Computed values

Compound, Space group, Case, Method, Remark, Result
W3Ge, "Pm-3n, cubic", "C(i)⁰ defect, 32-atom cell, W-rich", r2SCAN meta-GGA, -, defect formation energy 3.83 eV
RbCdIrCl6, "P312, trigonal", -, MACE-MPA-0+D3(BJ) (machine-learned potential), -, formation energy -1.22 eV per atom
W4S7Te, Pm, "I substituting for S (site 6 of 7), 1 in 28", HSE06+D3(BJ), -, calculated HOMO-LUMO gap 0.000 eV
TaWN, "P31m, trigonal", "(10-10) surface plane, 18.0 Å film", optB88-vdW, doubtful: it includes the strain energy of another functional's geometry, surface energy per unit area 2.72 J m-2
double perovskite Sr2AlTaO6, Fm-3m, "Au substituting for Ta, 1 in 4", DFT (PBEsol), -, substitutional energy 11.63 eV
GdRhSi, Pnma, "(110) surface, 7.3 Å film", DFT (PBEsol), -, ⟨d_NN⟩ 2.505 angstrom; z_max − z_min of the slab's atomic positions 6.683 angstrom; separation of the closest pair of atoms 2.310 angstrom
Pd3PtSi4, "Pm, monoclinic", -, DFT-LDA, doubtful: it includes the strain energy of another functional's geometry, "energy of mixing ΔE_mix (reference states: PtSi and PdSi, both in space group Pnma) -5.892 meV/atom"
PuSbTe, P4/nmm, "(100) surface, 6.4 Å film", r2SCAN meta-GGA, -, magnetic moment per atom 1.58 μ_B/atom